Calculated properties

Compound; Symmetry; System; Functional; Shortest Cu–P bond length, q = 0 [Å]; Displacement of Cu from the lattice site in charge state 0 [Å]; Shortest Cu–P bond length, q = -1 [Å]; Displacement of Cu from the lattice site in charge state -1 [Å]; Shortest Cu–P bond length, q = -2 [Å]; Displacement of Cu from the lattice site in charge state -2 [Å]
InAl₃P₄; P4̄3m, No. 215; Cu_Al, alloy with ordered site occupancies; r²SCAN; 2.32; 0.02; 2.33; 0.01; 2.31; 0.01